First-principles data

1. Sb2Se3, freestanding sheet: PBEsol lowest zone-center optical phonon frequency (negative if imaginary) 52.49 cm⁻¹
2. AlLuLa2O6 [C2/m, No. 12], under uniaxial strain of +1.6% in the [001] direction, other dimensions fixed: r2SCAN calculated energy gap 4.2 eV
3. FeNiCsAs2 [I-4m2, No. 119]: LAK D(E) averaged from about 0.2 eV below to about 0.2 eV above EF 0.425 states/eV per atom
4. tetragonal Ru2Ge3: MACE-MPA-0 (machine-learned potential) E_f -0.3 eV/atom